OFR2 predicts that the (110) surface of cubic Hf-Rh-Ni-Sn compound HfRhNiSn (F$\bar{4}$3m) (6.7 Å thin film) has a work function of 4.05 eV.

r2SCAN+rVV10 gives the (11-20) surface of Pd2Ni2AgIn5 (P3m1) (8.8 Å film) a work function of 4.56 eV.

DFT (PBEsol) predicts that the (101) surface of tetragonal Hf-Cu-Zn compound Hf$_5$CuZn$_4$ (P4/mmm) (9.5 Å thin film) has a work function of 4.09 eV.

DFT (r2SCAN) predicts that the (100) surface of Au5BiS4 (P-1) (4.0 Å film) has a work function of 5.46 eV.